Calculated properties

Within DFT (r2SCAN), BaSr2Al4 (Immm) is found to have a mean Ba Bader volume of 29.9 Å3, a mean Sr Bader volume of 24.8 Å3 and a mean Al Bader volume of 37.9 Å3.

Cs2Ag2ZrS4 (P4_2/mcm) was studied in r2SCAN + SOC, where its valence-band spin splitting Δv equals 0.00 meV, its valence-band spin-splitting coefficient α equals 0.00 eV Å, its conduction-band spin splitting Δc equals 0.00 meV and its CB spin-splitting coefficient α equals 0.00 eV Å.